Calculated properties

Crystal; Space group; Case; Theory; Remark; Result
cubic CaF2; Fm-3m, cubic; complex of Y replacing Ca and a H interstitial (Y_Ca–H_i), charge 0, atom: F with 3 Ca at 2.26 to 2.40 Å and 1 Y at 2.28 Å, 2.3 Å from the defect; r²SCAN ΔSCF; such values missed their lab check, which had only other elements; "F 1s core-level shift relative to the perfect crystal 0.29 eV; initial-state component of the fluorine 1s XPS chemical shift, referenced to the defect-free host 0.43 eV; final-state contribution to the F 1s core-level shift relative to the perfect crystal -0.14 eV"
bond scission in Ta(CH3)(NH)Cl2* to give Ta(CH3)Cl2* and NH* on the N-terminated ε-TaN(10-11) slab; -; -; optB88-vdW//rev-vdW-DF2; this method puts whole depositions too far uphill; reaction energy with each species adsorbed separately 0.10 eV
bare Ta(110); -; "C atom (in C2H5N; bonded to 2 H and N, and to 2 Ta of the surface) of reacted SiMe2(NMe2)2 (split into C4H12NSi (on Ta), C2H5N (on Ta) and H (on Ta)), coverage 0.81 per nm²"; r²SCAN+rVV10; other products may be lower; "d_min(C–H) 1.10 angstrom; length of the longest carbon–hydrogen bond 1.14 angstrom; C–N bond length 1.47 angstrom; shortest C–Ta bond length to the surface 2.21 angstrom; length of the longest bond from carbon to surface tantalum 2.41 angstrom; height h above the top non-H atom of the adsorbate-free slab 1.7 angstrom"
orthorhombic HfO2; Pca2_1, orthorhombic; Ti replacing Hf (TiHf), charge -1, spin 1/2, about C1 symmetry, nucleus: O with 1 Ti at 2.03 Å and 2 Hf at 2.10 Å, 2.03 Å from the atom with the most spin; HSE06; the electron may be partly the host's own; "isotropic ¹⁷O HFCC 3.69 MHz; electron–nuclear dipolar coupling constant T for ¹⁷O (A∥ = A_iso + 2T) -1.77 MHz; ¹⁷O nuclear quadrupole coupling e²Qq/h 1.97 MHz; asymmetry parameter of the electric-field-gradient (EFG) tensor 0.39; N↑ − N↓ in the atom's Voronoi cell 0.012 electrons; s-orbital spin population in the atom's PAW sphere -0.001 electrons"